1. hafnon (hafnium silicate), La at the Hf position, charge +1, spin 1, about C1 symmetry, nucleus: O with 1 Si at 1.65 Å and 1 Hf at 2.09 Å, with the most spin, mean of 2 alike: DD-PBE0 on HSE06 geometries (remark: the defect's images may have set the spin's place) isotropic part of the ¹⁷O hyperfine tensor -28.8 MHz, axial component of the ¹⁷O hyperfine tensor, (A∥ − A_iso)/2 -46.8 MHz, ¹⁷O CQ -9.56 MHz, local spin population from Voronoi analysis 0.572 electrons